DFT results

formula, symmetry, theory, wavelength (dip in reflectance) [nm], reflectance (dip in reflectance) [%]
ScNb₂Mn₃, P4/mmm, r2SCAN meta-GGA, 410, 42
LaZn₂, P6/mmm, r2SCAN meta-GGA, 610, 59
LaNiRuAs₂, P4/nmm, r2SCAN meta-GGA, 570, 44
SrIrCuSi2, I-4m2, r2SCAN meta-GGA, 510, 30
BaAg₂BS₄, I-42m, r2SCAN meta-GGA, 600, 8
Ru₅CuSi₄, P4/mmm, r2SCAN meta-GGA, 450, 41
Rh₅SnAs, P4/mmm, r2SCAN meta-GGA, 740, 57
LaPdIn, P-62m, r2SCAN meta-GGA, 690, 51
UAl₃C₃, P6₃/mmc, r2SCAN meta-GGA, 490, 31
Y₂Ni₄GaSn₃, P-4m2, r2SCAN meta-GGA, 400, 37
Ti₄CO₅, C2/m, r²SCAN+U, 520, 14
B2 ZrIr, -, r2SCAN meta-GGA, 550, 29